Hf$_{3}$TaS$_{2}$Se$_{6}$ in No. 10 was studied in rVV10, where its formation energy equals -1.2 eV per atom. When VF3 (R-3c) is measured, the formation enthalpy is -319 kcal/mol (298 K). VF3 in Pnma was studied in DFT (r2SCAN), where its formation energy equals -3.3 eV per atom. Na$_{2}$BaFeV$_{2}$O$_{8}$ in No. 164 was studied in DFT (PBEsol), where its formation energy equals -2.3 eV per atom. Zn5Hg3Se4Te4 in Cm was studied in PBEsol+D3(BJ) (remark: doubtful: it includes the strain energy of another functional's geometry), where its formation energy equals -0.2 eV per atom. Ti5N in C2/c was studied in r2SCAN+rVV10, where its formation energy equals -0.7 eV per atom. Within MS-B86bl, Nb$_{3}$SnC (niobium tin carbide) in No. 63 is found to have a formation energy of -0.4 eV per atom. Within OFR2, YbZn11 in I41/amd (remark: doubtful: it includes the strain energy of another functional's geometry) is found to have a formation energy of -0.2 eV per atom. RaAg$_{2}$SnS$_{4}$ (radium silver tin sulfide) in No. 23 was studied in PET-MAD-S 1.6 (machine-learned potential), where its formation energy equals -0.9 eV per atom.